Calculated properties

At the r2SCAN+rVV10 level, C$_{13}$H$_{14}$N$_2$O$_3$S in P$\bar{1}$, #2 shows a mean Bader basin volume (C) of 9.2 Å³, a mean Bader basin volume (H) of 5.5 Å³, a mean Bader basin volume (O) of 15.4 Å³, a mean Bader basin volume (N) of 12.8 Å³ and a mean Bader basin volume (S) of 31.0 Å³.
At the r2SCAN level, NaNF in P2$_1$/c, #14 shows a nearest neighbours (N–N) of 1.09 Å and a nearest neighbours (Na–F) of 2.27 Å.
At the HSE06 level, Ca$_2$AmSbO$_6$ in Pc, #7 shows a calculated least direct gap of 3.28 eV.
At the r2SCAN+U level, Ca$_2$MnF$_6$ in P4$_2$/mnm, #136 shows an effective density of valence states at 300 K of 1.1e+21 per cm³, a distance to the next valence band of its spin of 0.00 eV and a distance to the valence top of the other spin of 2.87 eV.
According to r2SCAN+rVV10, Y$_3$BiAs in Pnma, #62 has a mean Bader charge (Y) of 1.37 e, a mean Bader charge (Bi) of -1.99 e and a mean Bader charge (As) of -2.12 e.
At the r2SCAN+rVV10 level, Ba$_3$Au$_4$Sb$_4$ in C2/m, #12 shows a shear modulus of 26.2 GPa, a Young's modulus of 68.0 GPa, a Poisson ratio of 0.30, a density of 8.81 g/cm³, a hydrostatic bulk modulus of 55.8 GPa and a universal anisotropy index of 0.25.
According to r2SCAN shifted to the HSE06 gap, Bi$_2$ScO$_4$I in P4/mmm, #123 has a calculated onset above band gap of 0.61 eV, an onset of direct absorption at 10 per μm of 3.63 eV, a direct absorption at 589 nm of 0.00 per μm and an efficiency of an ideal solar cell 0.5 μm thick by direct absorption of 3.9 %.
At the r2SCAN level, Ca$_2$RuAgN in P4/mmm, #123 shows an elastic constant (C11) of 128 GPa, an elastic constant (C12) of 19.1 GPa, an elastic constant (C13) of 45.2 GPa, an elastic constant (C33) of 379 GPa, an elastic constant (C44) of 31.6 GPa and an elastic constant (C66) of 21.2 GPa.